r2SCAN predicts that Ga3 Rh1 Sr2 Zn4 (space group P-4m2) has a 400–700 nm absorption cross section per volume of a sphere in water in the small-particle limit of 20 μm²/μm³ and a 700–1350 nm absorption cross section per volume of a sphere in water in the small-particle limit of 5.1 μm²/μm³.

r2SCAN predicts that La2YCo9 (space group R-3m) (remark: elastically unstable) has a mass per unit volume of 8.04 g/cm³.